Computed values

Task: estimate the a relaxation time of 10 fs in r2SCAN result for SbAsTe3 (P-3m1, trigonal) (temperature: 300, doping: 18).
Answer: peak power factor with electrons at 300 K for 10 fs 39.3 μW/(cm K²) and peak power factor with holes at 300 K for 10 fs 10.9 μW/(cm K²)

Q: What does a relaxation time of 10 fs in r2SCAN with spin-orbit coupling give for HgO (F-43m, cubic) (temperature: 300, doping: 20)?
A: The peak power factor with electrons at 300 K for 10 fs is 11.7 μW/(cm K²) and the peak power factor with holes at 300 K for 10 fs is 19.1 μW/(cm K²).

Task: estimate the a relaxation time of 10 fs in r2SCAN result for PbGeTe2 (R3m) (temperature: 300, doping: 19).
Answer: peak power factor with electrons at 300 K for 10 fs 41.0 μW/(cm K²) and peak power factor with holes at 300 K for 10 fs 31.1 μW/(cm K²)

Q: What does a relaxation time of 10 fs in r2SCAN give for ordered AuBr0.5Cl0.5 (I4_1md, tetragonal) (temperature: 300, doping: 19)?
A: The peak power factor with electrons at 300 K for 10 fs is 1.8 μW/(cm K²) and the peak power factor with holes at 300 K for 10 fs is 5.9 μW/(cm K²).

Q: What does a relaxation time of 10 fs in r2SCAN with spin-orbit coupling give for Li4CeSi2 (R-3m) (temperature: 300, doping: 20)?
A: The peak power factor with electrons at 300 K for 10 fs is 6.9 μW/(cm K²) and the peak power factor with holes at 300 K for 10 fs is 21.3 μW/(cm K²).

Q: What does a relaxation time of 10 fs in r2SCAN with spin-orbit coupling give for rocksalt LaP (temperature: 300, doping: 20)?
A: The peak power factor with electrons at 300 K for 10 fs is 7.8 μW/(cm K²) and the peak power factor with holes at 300 K for 10 fs is 12.3 μW/(cm K²).

Q: What does a relaxation time of 10 fs in r2SCAN with spin-orbit coupling give for TlGaAs2 (Pmc2_1, orthorhombic) (temperature: 300, doping: 20)?
A: The peak power factor with electrons at 300 K for 10 fs is 1.4 μW/(cm K²) and the peak power factor with holes at 300 K for 10 fs is 3.3 μW/(cm K²).